Task: estimate the r2SCAN result for V2MoAu(001) [P4/nmm] (12.3-Å-thick slab).
Answer: density of states within about 0.2 eV of the Fermi level 0.830 states/eV per atom

Q: What does HSE06 give for Cr(311) [Im-3m] (6.4-Å-thick slab)?
A: The density of states within about 0.2 eV of the Fermi level is 0.567 states/eV per atom.

Task: estimate the AM05 result for a (010) thin film of Y2Ni2Sn (t ≈ 11 Å, outermost Ni atoms replaced with Pd).
Answer: density of states within about 0.2 eV of the Fermi level 0.703 states/eV per atom

Q: What does HSE06 give for B2 YbIr(110) (13.9-Å-thick slab) (remark: doubtful)?
A: The density of states within about 0.2 eV of the Fermi level is 1.165 states/eV per atom.

Task: estimate the r2SCAN result for Au3Sb2(11-20) [R-3m] (5.9-Å-thick slab).
Answer: density of states within about 0.2 eV of the Fermi level 0.462 states/eV per atom

Q: What does PBEsol give for HfZrMoZn(110) [P4mm] (4.8-Å-thick slab)?
A: The density of states within about 0.2 eV of the Fermi level is 0.895 states/eV per atom.

Task: estimate the LDA result for the (10-10) surface of SrPd2In [P63/mmc] (11.9 Å film).
Answer: density of states within about 0.2 eV of the Fermi level 0.467 states/eV per atom

Task: estimate the HSEsol result for the (100) surface of BaMg2Si2 [I4/mmm] (13.8 Å film).
Answer: density of states within about 0.2 eV of the Fermi level 0.131 states/eV per atom

Task: estimate the LDA result for the (110) surface of CrGeO4 [I41md] (8.8 Å film).
Answer: density of states within about 0.2 eV of the Fermi level 0.343 states/eV per atom, spin polarisation near the Fermi level 99.90 % and largest spin moment on one atom 2.220 μB

Task: estimate the PBEsol result for YbGa(110) [Pm-3m] (10.0-Å-thick slab) (remark: doubtful: two programs disagree under PBEsol).
Answer: density of states within about 0.2 eV of the Fermi level 0.625 states/eV per atom

Task: estimate the r2SCAN result for Ca2Pd2Ag [Immm].
Answer: density of states within about 0.2 eV of the Fermi level 0.304 states/eV per atom

Q: What does r2SCAN+rVV10 give for Co4Ni5(001) [I4/mmm] (6.9-Å-thick slab)?
A: The density of states within about 0.2 eV of the Fermi level is 0.999 states/eV per atom, the spin polarisation near the Fermi level is -71.92 % and the largest spin moment on one atom is 2.100 μB.

Task: estimate the PBEsol result for Ru2Ir2CuAl3(11-20) [R-3m] (10.5-Å-thick slab).
Answer: density of states within about 0.2 eV of the Fermi level 0.917 states/eV per atom

Task: estimate the vdW-DF3-opt1 result for YScPd2(110) [Fm-3m] (7.1-Å-thick slab).
Answer: density of states within about 0.2 eV of the Fermi level 0.691 states/eV per atom

Task: estimate the TM result for Ti3MoPt(110) [Cmcm] (8.5-Å-thick slab).
Answer: density of states within about 0.2 eV of the Fermi level 0.945 states/eV per atom

Q: What does PBEsol give for YbCuSb(11-20) [P6_3mc] (8.9-Å-thick slab) (remark: doubtful)?
A: The density of states within about 0.2 eV of the Fermi level is 1.712 states/eV per atom.

Q: What does r2SCAN give for Fe5Zn(010) [Cmmm] (11.8-Å-thick slab)?
A: The density of states within about 0.2 eV of the Fermi level is 0.622 states/eV per atom, the spin polarisation near the Fermi level is -48.78 % and the largest spin moment on one atom is 2.911 μB.

Q: What does r2SCAN give for the (0001) surface of VRh3 [P63/mmc] (8.5 Å film)?
A: The density of states within about 0.2 eV of the Fermi level is 1.138 states/eV per atom.

Q: What does r2SCAN give for the (100) surface of Hf4Se [I-42d] (12.4 Å film)?
A: The density of states within about 0.2 eV of the Fermi level is 0.675 states/eV per atom.

Q: What does r2SCAN+SOC give for the (110) surface of CaScZnGa [F-43m] (12.2 Å film)?
A: The density of states within about 0.2 eV of the Fermi level is 0.484 states/eV per atom.

Task: estimate the v2-sregTM result for LaNi2BiAs [P4/nmm] (remark: doubtful).
Answer: density of states within about 0.2 eV of the Fermi level 0.457 states/eV per atom

Q: What does LDA give for the (010) surface of MoPAs [Cmc21] (5.7 Å film)?
A: The density of states within about 0.2 eV of the Fermi level is 0.771 states/eV per atom.

Task: estimate the r2SCAN result for the (10-10) surface of Sc3Pd2In3 [P-62m] (19.2 Å film).
Answer: density of states within about 0.2 eV of the Fermi level 0.656 states/eV per atom

Q: What does PBEsol give for CaNiO3(100) [I4/mcm] (7.6-Å-thick slab)?
A: The density of states within about 0.2 eV of the Fermi level is 0.814 states/eV per atom, the spin polarisation near the Fermi level is -37.71 % and the largest spin moment on one atom is 0.186 μB.

Q: What does WC give for Ti3Ru3Ni2Al2(010) [Amm2] (6.2-Å-thick slab)?
A: The density of states within about 0.2 eV of the Fermi level is 0.767 states/eV per atom.

Task: estimate the BLYP result for the (010) surface of IrCo2Cu2Al5 [C2/m] (4.0 Å film).
Answer: density of states within about 0.2 eV of the Fermi level 0.530 states/eV per atom

Task: estimate the HSE06 result for the (10-10) surface of MgRh3In2 [P-3m1] (11.6 Å film).
Answer: density of states within about 0.2 eV of the Fermi level 0.258 states/eV per atom

Task: estimate the r2SCAN+rVV10 result for V9Ir(010) [C2/m] (6.3-Å-thick slab).
Answer: density of states within about 0.2 eV of the Fermi level 1.290 states/eV per atom

Task: estimate the r2SCAN+D3(BJ)-ATM+SOC result for Ta3VW4(110) [P4/mmm] (4.5-Å-thick slab) (remark: doubtful).
Answer: density of states within about 0.2 eV of the Fermi level 1.183 states/eV per atom

Q: What does HSE03 give for the (100) surface of TiNiGe2 [P4/nmm] (5.5 Å film)?
A: The density of states within about 0.2 eV of the Fermi level is 0.554 states/eV per atom.

Q: What does HSE06 give for Pt4NiAu(101) [P4/mmm] (10.7-Å-thick slab)?
A: The density of states within about 0.2 eV of the Fermi level is 0.431 states/eV per atom, the spin polarisation near the Fermi level is -3.45 % and the largest spin moment on one atom is 1.477 μB.

Q: What does r2SCAN+D3(BJ)+SOC give for Y3PtAl3Ge2(10-10) [P-62m] (18.0-Å-thick slab)?
A: The density of states within about 0.2 eV of the Fermi level is 0.325 states/eV per atom.